Formula	Symmetry	Case	Theory	Remark	Result	experiment
α-gallium oxide (0001)	R-3c, no. 167	6.7 Å thick film	revPBE	doubtful: it includes the strain energy of another functional's geometry	γ<sub>surf</sub> 1.10 J m-2	-
rutile tin dioxide (100)	-	12.1 Å thick film	LDA	doubtful: it includes the strain energy of another functional's geometry	γ<sub>surf</sub> 1.52 J m-2	-
pyrite-type nickel diarsenide	-	-	PET-OMat-S (machine-learned potential)	-	G<sub>Hill</sub> 49.04 GPa; isotropic Young's modulus in the Voigt–Reuss–Hill (VRH) scheme 129.1 GPa; elastic stiffness constant C<sub>11</sub> 214.1 GPa; elastic stiffness constant C<sub>12</sub> 68.95 GPa; elastic stiffness constant C<sub>44</sub> 37.56 GPa; Poisson's ratio (Voigt–Reuss–Hill average) 0.317	-
monoclinic GaFe<sub>2</sub>N	P2<sub>1</sub>, no. 4	-	GGA-PBEsol	-	density of states within about 0.2 eV of the Fermi energy 0.632 states/eV per atom; spin polarization near the Fermi level -55.20 %; largest atomic spin magnetic moment 1.608 Bohr magnetons	-
orthorhombic cobalt arsenide (CoAs)	Pnma, no. 62	(010) facet, 7.0 Å thick film	r2SCAN+rVV10	-	total magnetic moment per atom 0.24 Bohr magnetons per atom	-
tetragonal ordered Sc<sub>0.5</sub>In<sub>0.5</sub>N	P4/mmm, no. 123	-	WC	-	calculated band gap 0.48 eV	-
hexagonal Pb<sub>2</sub>W (0001)	P6<sub>2</sub>22, no. 180	10.1 Å thick film	GGA-PBEsol	-	density of states within about 0.2 eV of the Fermi energy 0.850 states/eV per atom	-
Ta6CN2	P-31m	-	WC	doubtful: it includes the strain energy of another functional's geometry	ΔE<sub>f</sub> -0.92 eV/atom	-
hexagonal LuCsS<sub>2</sub> (11-20)	P6<sub>3</sub>/mmc, no. 194	3.9 Å thick film	PBEsol+D3	-	calculated smallest direct gap 2.924 eV	-
orthorhombic tridymite (silica)	C222<sub>1</sub>, no. 20	(110) facet, 13.1 Å thick film	MACE-MPA-0 (machine-learned potential)	-	γ<sub>surf</sub> 1.70 J m-2	SiO2 (amorphous): mean surface energy 0.259 J/m² (296 K, surface enthalpy, dried precipitated silica gel, heat of solution calorimetry)
monoclinic ordered W<sub>0.5</sub>Mo<sub>0.5</sub>Se<sub>2</sub>	C2/m, no. 12	2D sheet, N = 2 layers	r2SCAN+rVV10	-	hole effective mass m<sub>h</sub>* harmonically averaged over directions 1.341 mₑ	-
trigonal Zn<sub>3</sub>SeTe<sub>2</sub> (11-20)	P3m1, no. 156	4.3 Å thick film	PBEsol+D3	-	γ<sub>surf</sub> 0.46 J m-2	-
zinc-blende MgSe	F-43m	-	GGA-PBEsol	-	calculated smallest direct gap 2.524 eV	band gap 4.05 eV (zinc blende, 300 K)
CdI2-type hafnium diselenide	-	2D sheet, number of layers: 1	LDA+SOC	-	ionization potential 5.55 eV	-
PtZrSn<sub>2</sub>S<sub>8</sub>	-	2D sheet	GGA-PBE	doubtful: it includes the strain energy of another functional's geometry	ΔE<sub>mix</sub> vs. isostructural 2D SnPtS<sub>4</sub> and 2D SnZrS<sub>4</sub> 29.94 meV per atom	-
B20 cobalt monosilicide	P2<sub>1</sub>3, no. 198	-	PET-OMat-S (machine-learned potential)	-	ΔE<sub>f</sub> -0.61 eV/atom	formation enthalpy -24 kcal/mol (FeSi type)